When the reaction Si2Cl6* → 2 SiCl3* on Co/Si-terminated CoSi(100) precovered with 2.6 CH2CHCH2 per nm² (1.17 nm² cell) is calculated with harmonic transition-state theory on r²SCAN+rVV10//rev-vdW-DF2 (remark: the same calculation in rev-vdW-DF2 missed its lab check on clean surfaces' barriers; the slab's lower magnetic state isn't used; may be too fast, as any rise to the separated fragments isn't counted), the log10 of the reaction probability per collision from the gas (300 °C, if the layer doesn't block it) is -5.9.
When an unsupported 1.08-nm-thick nanosheet with (0001) faces, made of Os (P6₃/mmc) (5 atomic layers, with 7.7 Cl atoms/nm² adsorbed in an ordered layer on the top face) is calculated with PBEsol on rescaled r²SCAN geometries (remark: this method missed its lab check on elements' work functions), the work function (mean of the top and bottom faces) is 5.20 eV.
We ran PBEsol (partly with r²SCAN force constants) + T-matrix and Boltzmann transport on a titanium atom occupying a magnesium lattice site (TiMg) in periclase (MgO) (charge +1, 1 unpaired electron, no free-carrier scattering, 1e20 defects/cm³) (remark: the same calculation in r2SCAN missed its lab check on dopants that give free carriers; the defect's scattering is probably a little low; leaves out scattering by the defect's spin or reorientation; sensitive to a small gap between the defect's levels) and found that its mean phonon-defect scattering rate from the force-constant change alone (2 THz) is 0.082 ns⁻¹, its mean phonon-defect scattering rate from the force-constant change alone (3 THz) is 0.37 ns⁻¹, its mean phonon-defect scattering rate from the force-constant change alone (4 THz) is 1.0 ns⁻¹, its mean phonon-defect scattering rate from the force-constant change alone (6 THz) is 5.0 ns⁻¹, its mean phonon-defect scattering rate from the force-constant change alone (8 THz) is 29 ns⁻¹ and its mean phonon-defect scattering rate from the force-constant change alone (12 THz) is 110 ns⁻¹.
When thermal ALD of Ti5Si3 on Si/Ti-terminated Ti5Si3(0001) from TiCpCl3, then Si3H8 (doses: 10 Pa for 2 s then 100 Pa for 10 s, with 5 s purges) is calculated with a mean-field microkinetic model on r²SCAN+rVV10//rev-vdW-DF2 (worse than guessing on published processes) (remark: this model missed its lab check; the model has no sink for the precursor's carbon, so any that stays limits growth; no growth of Ti5Si3; that may be false, as this functional puts deposition too far uphill), the net Si growth per cycle (100 °C) is 0.00 atoms/nm² and the net Ti growth per cycle (100 °C) is 0.00 atoms/nm².
When C on O's site next to interstitial Li in alpha-quartz SiO2 (P3221) (net spin 2 μB at charge +1 and 1 μB at charge 0, in a metastable form at charge 0) is calculated with r²SCAN (remark: the pair isn't bound at some charges; this method missed its lab check), the transition level above valence band (+1/0) is 2.58 eV and the transition level below conduction band (+1/0) is 4.03 eV.
When the transition state of the gas-phase protolysis Sc(acac)3 + HI → Sc(acac)2I + Hacac (singlet path, step 2 of 2; Hacac: acetylacetone (enol), acac: acetylacetonate) is calculated with ωB97X-D3(BJ), the magnitude of the imaginary frequency is 39 cm-1 and the total Hirshfeld charge on the first reactant's atoms is 0.35 e.
When the reaction GeH4(g) + H* → GeH3* + H2(g) (exchange with a surface group; the molecule's H atom bonds to the surface group's H atom, and the rest of the molecule stays on the surface) at a surface N adatom on H-covered AlN(0001)-2×2 with N adatoms (1.00 nm² cell) is calculated with RPBE//r²SCAN+rVV10 (remark: not checked against measurements; other bonds change too; the product isn't quite the equation's), the reaction energy (from the separated reactants to the separated products) is 2.51 eV and the desorption energy of the gaseous product is 0.01 eV.
When a Cl atom (in ClMoO2; bonded to Mo) of the adsorbed product of the step MoO2Cl2 → MoO2Cl* + Cl* on bare Ag(111) (coverage 0.87 per nm²) is calculated with RPBE ΔSCF on r²SCAN+rVV10 geometries (remark: its lab check passed, but had no case like this; the product may have lower forms), the core-level Cl 2p3/2 binding energy (from the Fermi level, calibrated to one measured line) is 198.59 eV.
We ran r²SCAN ΔSCF on the carbon–tin complex (CO–SnGa) in monoclinic Ga₂O₃ (charge +1, on the O site with 3 Ga at 1.84 to 1.94 Å and the Ga site with 6 O at 1.94 to 2.07 Å, atom: Ga with 3 O at 1.85 to 1.89 Å and 1 C at 1.94 Å, 1.9 Å from the defect) (remark: such values missed their lab check, which had only other elements) and found that its core-level Ga 2p binding-energy shift (relative to the same site in the perfect crystal) is -0.15 eV, its core-level Ga 2p binding-energy shift (relative to the mean over Ga's sites in the perfect crystal) is -0.10 eV, its initial-state part of the Ga 2p shift (relative to the same site in the perfect crystal) is 0.12 eV and its final-state (screening) part of the Ga 2p shift (relative to the same site in the perfect crystal) is -0.27 eV.
We ran PBEsol ΔSCF on HSE06 geometries on an O atom (bonded to 1 C at 1.26 Å and 1 Si at 1.74 Å with an angle of 134°; bonded to the added C; 1.2 Å into the amorphous SiO2 from the interface) at interstitial C (charge 0; 1.1 Å into the amorphous SiO2 from the interface) in a stack of SiO2 on 4H-SiC(1-100) (remark: atoms' shifts narrowly missed their lab check; one small model of the interface) and found that its core-level O 1s binding-energy shift (relative to the mean line inside the amorphous SiO2 without the defect) is 0.88 eV, its initial-state part of the O 1s shift (relative to the mean line inside the amorphous SiO2 without the defect) is 1.80 eV and its final-state (screening) part of the O 1s shift (relative to the mean line inside the amorphous SiO2 without the defect) is -0.92 eV.
We ran ωB97X-D3(BJ) on Co(CO)₃ + HBr → CoHBr(CO)₃ (gas phase, oxidative addition) (remark: the path may end in a higher isomer of the product) and found that its Hirshfeld charge on the Co in the product is 0.01 e.
When the aqueous oxidation of the Si-H bond of Si-H at a corner of a ten-atom cage cut from silicon and capped with H, as on a (111) face (a cluster model of silicon) by ClO⁻ (3 further explicit waters, etchant at 1 mol/L, an alternative to the lowest path found, one-step oxidation) is calculated with LC-ωPBE-D3(BJ)/SMD//B3LYP-D4 (remark: this method missed its lab check; only the oxidant's O transfer was searched, and its Cl transfer may be much faster), the Gibbs energy barrier at 25 °C (largest rise from the reactants or any minimum reached first) is 131.6 kJ/mol.